| Crystal | Case | Theory | Remark | Result |
|---|---|---|---|---|
| gas-phase ligand-exchange reaction TiBr4 + Al(C2H5)3 → Ti(C2H5)Br3 + Al(C2H5)2Br | - | CCSD(T)//ωB97X-D3(BJ) | not checked against measurements | reaction enthalpy at 298 K -29.7 kJ/mol |
| amorphous InGaZnO4 cooled from the melt at 270 K/ps | O atom (bonded to 1 In and 3 Zn; 3.31 Å from the defect) at an O vacancy (charge 0; the missing O was bonded to 2 In and 1 Ga; nearest metals Ga at 1.7 Å, In at 2.0 Å, In at 2.5 Å, Zn at 2.9 Å and In at 3.0 Å) | r²SCAN | not checked against measurements; a learned potential made the glass; with the core hole its sign may differ | initial-state O 1s binding-energy shift (relative to its element's mean in the defect-free film) -0.12 eV; initial-state O 1s binding-energy shift (relative to the same atom without the defect) 0.03 eV |
| hydroxylated monoclinic ZrO2(-111) facet bearing 4.5 bridging OH groups per square nanometer | reaction Ru(chd)(CO)3 → RuC9H8O3* (in which its C bonds to the surface's O; Ru(chd)(CO)3 = tricarbonyl(1,3-cyclohexadiene)ruthenium), surface cell area 1.33 nm², p = 10 Pa | transition-state theory on optB88-vdW//r2SCAN+rVV10 | r2SCAN+rVV10 missed its lab check on sticking probabilities; with estimated vibrations | log10 of the rate constant of the reaction from the adsorbed state in s⁻¹ (250 °C) 2.6 |
| rock-salt AlN doped with 25 at.% In (cation basis) | fully relaxed, single Al36In12N48 SQS | GGA-PBEsol | the same calculation in r2SCAN+rVV10 missed its lab check | energy relative to the wurtzite phase 395.8 meV per formula unit |